Relaxed structures from a DFT study of Au on Si's site next to Se on Si's site in Si (Fd-3m)

They can include metastable forms, forms that only their symmetry keeps from distorting, and reference structures, such as a clean host or a free molecule. Many lattices were held, and may come from another functional. Learned potentials proposed many of the starting structures, and made any amorphous part.

A supercell with the defect (1 Au, 1 Se and 214 Si atoms, charge -1), relaxed in r2SCAN:
216
Lattice="16.3327 0 0 0 0 16.3327 0 -16.3327 0" pbc="T T T"
Si 0.678 -15.651 0.673
Si 6.135 -15.65 0.69
Si 11.569 -15.651 0.676
Si 3.401 -12.93 0.682
Si 8.849 -12.929 0.679
Si 14.289 -12.931 0.677
Si 0.679 -10.198 0.692
Si 6.124 -10.209 0.68
Si 11.569 -10.21 0.679
Si 3.402 -7.485 0.679
Si 8.848 -7.485 0.679
Si 14.291 -7.496 0.689
Si 0.68 -4.765 0.676
Si 6.125 -4.764 0.678
Si 11.571 -4.761 0.678
Si 3.403 -2.042 0.676
Si 8.839 -2.041 0.688
Si 14.291 -2.039 0.672
Si 4.764 -14.288 2.042
Si 10.209 -14.289 2.038
Si 15.652 -14.291 2.039
Si 2.042 -11.572 2.046
Si 7.486 -11.569 2.041
Si 12.93 -11.569 2.039
Si 4.763 -8.848 2.041
Si 10.209 -8.847 2.041
Si 15.649 -8.843 2.045
Si 2.04 -6.124 2.038
Si 7.487 -6.124 2.04
Si 12.928 -6.125 2.039
Si 4.764 -3.402 2.037
Si 10.212 -3.403 2.043
Si 15.65 -3.402 2.033
Si 2.042 -0.677 2.034
Si 7.484 -0.679 2.043
Si 12.931 -0.68 2.037
Si 3.399 -15.651 3.401
Si 8.837 -15.65 3.392
Si 14.284 -15.646 3.401
Si 0.675 -12.934 3.409
Si 6.122 -12.929 3.405
Si 11.568 -12.93 3.401
Si 3.401 -10.211 3.405
Si 8.848 -10.209 3.403
Si 14.291 -10.2 3.393
Si 0.683 -7.491 3.4
Si 6.127 -7.488 3.401
Si 11.569 -7.484 3.404
Si 3.409 -4.77 3.396
Si 8.85 -4.764 3.403
Si 14.29 -4.762 3.399
Si 0.678 -2.04 3.392
Si 6.13 -2.045 3.398
Si 11.573 -2.038 3.406
Si 15.644 -11.552 4.747
Si 2.044 -3.403 4.745
Si 4.779 -0.673 4.748
Si 10.188 -0.677 4.743
Si 2.039 -14.302 4.776
Si 7.485 -14.288 4.763
Si 12.925 -14.286 4.765
Si 4.76 -11.572 4.768
Si 10.209 -11.569 4.764
Si 2.039 -8.852 4.766
Si 7.487 -8.848 4.765
Si 12.928 -8.848 4.762
Si 4.765 -6.128 4.762
Si 10.211 -6.122 4.766
Si 15.643 -6.139 4.75
Si 7.49 -3.402 4.764
Si 12.94 -3.402 4.774
Si 15.651 -0.68 4.754
Si 6.126 -15.651 6.128
Si 11.539 -15.658 6.096
Si 0.637 -15.643 6.141
Si 3.394 -12.932 6.133
Si 8.845 -12.93 6.126
Si 14.296 -12.907 6.1
Si 0.679 -10.216 6.127
Si 6.122 -10.211 6.126
Si 11.569 -10.209 6.127
Si 3.407 -7.495 6.12
Si 8.848 -7.485 6.125
Si 14.289 -7.49 6.128
Si 0.699 -4.795 6.094
Si 6.132 -4.77 6.119
Si 11.569 -4.758 6.132
Si 3.435 -2.06 6.093
Si 8.851 -2.042 6.125
Si 14.28 -2.002 6.139
Si 15.625 -3.474 7.417
Si 2.113 -0.654 7.414
Si 4.751 -14.302 7.489
Si 10.21 -14.287 7.483
Si 15.599 -14.272 7.486
Si 2.027 -11.582 7.501
Si 7.481 -11.572 7.486
Si 12.926 -11.573 7.483
Si 4.761 -8.852 7.489
Si 15.649 -8.856 7.487
Si 10.211 -8.843 7.485
Si 2.042 -6.144 7.485
Si 7.49 -6.124 7.487
Si 12.94 -6.114 7.487
Si 4.782 -3.404 7.484
Si 10.218 -3.391 7.498
Si 7.493 -0.677 7.486
Si 12.901 -0.63 7.476
Si 8.854 -15.651 8.849
Si 14.257 -15.628 8.802
Si 3.401 -10.216 8.849
Si 8.835 -10.198 8.848
Si 0.678 -7.498 8.85
Si 6.128 -7.491 8.844
Si 3.433 -4.795 8.828
Si 8.851 -4.765 8.847
Se 0.742 -2.102 8.785
Si 6.135 -2.04 8.849
Si 3.386 -15.643 8.89
Si 0.67 -12.956 8.857
Si 6.118 -12.934 8.853
Si 11.551 -12.914 8.857
Si 14.289 -10.218 8.85
Si 11.571 -7.482 8.853
Si 14.28 -4.751 8.889
Si 11.59 -2.035 8.852
Si 7.489 -14.291 10.208
Si 12.923 -14.286 10.169
Si 4.781 -11.552 10.216
Si 10.193 -11.554 10.205
Si 15.648 -11.582 10.212
Si 2.041 -8.856 10.211
Si 12.93 -8.851 10.208
Si 7.482 -8.843 10.211
Si 4.777 -6.138 10.217
Si 10.19 -6.142 10.214
Si 15.651 -6.136 10.209
Si 2.111 -3.474 10.235
Si 7.494 -3.402 10.21
Si 4.774 -0.68 10.209
Si 10.221 -0.677 10.21
Si 2.041 -14.272 10.261
Si 12.908 -3.405 10.256
Au 15.496 -0.523 10.363
Si 11.595 -15.656 11.564
Si 0.724 -15.629 11.603
Si 6.127 -15.646 11.576
Si 14.295 -12.96 11.565
Si 3.428 -12.907 11.564
Si 8.85 -12.931 11.571
Si 0.677 -10.218 11.571
Si 6.134 -10.2 11.569
Si 11.569 -10.213 11.572
Si 3.399 -7.49 11.571
Si 8.838 -7.496 11.569
Si 14.284 -7.49 11.576
Si 0.639 -4.751 11.58
Si 6.128 -4.762 11.57
Si 11.545 -4.789 11.561
Si 14.265 -2.084 11.595
Si 3.388 -2.002 11.581
Si 8.856 -2.039 11.569
Si 4.763 -14.286 12.935
Si 10.221 -14.301 12.919
Si 15.691 -14.286 12.937
Si 2.044 -11.573 12.934
Si 7.489 -11.569 12.93
Si 12.941 -11.582 12.919
Si 15.652 -8.851 12.93
Si 4.765 -8.848 12.932
Si 10.21 -8.849 12.93
Si 2.041 -6.114 12.92
Si 7.488 -6.125 12.932
Si 12.926 -6.12 12.933
Si 4.753 -3.402 12.92
Si 10.214 -3.403 12.931
Si 7.491 -0.68 12.929
Si 12.928 -0.713 12.932
Si 15.605 -3.405 12.952
Si 2.051 -0.63 12.959
Si 3.431 -15.657 14.321
Si 8.851 -15.65 14.291
Si 14.296 -15.656 14.265
Si 0.67 -12.914 14.309
Si 6.127 -12.93 14.292
Si 11.573 -12.935 14.287
Si 3.4 -10.209 14.291
Si 8.849 -10.21 14.291
Si 14.288 -10.213 14.291
Si 0.675 -7.482 14.289
Si 6.123 -7.484 14.292
Si 11.57 -7.487 14.29
Si 3.396 -4.758 14.291
Si 8.849 -4.761 14.289
Si 14.299 -4.789 14.315
Si 0.675 -2.035 14.271
Si 6.121 -2.038 14.287
Si 11.557 -2.03 14.303
Si 12.941 -14.301 15.639
Si 10.212 -11.572 15.648
Si 2.042 -8.843 15.649
Si 4.761 -6.122 15.65
Si 2.03 -3.391 15.643
Si 7.484 -3.403 15.648
Si 12.929 -3.403 15.646
Si 15.651 -0.677 15.639
Si 2.044 -14.287 15.65
Si 7.489 -14.289 15.651
Si 4.763 -11.569 15.651
Si 15.655 -11.554 15.667
Si 7.487 -8.847 15.651
Si 12.93 -8.849 15.651
Si 10.21 -6.123 15.65
Si 15.646 -6.142 15.67
Si 4.784 -0.677 15.671
Si 10.196 -0.684 15.664
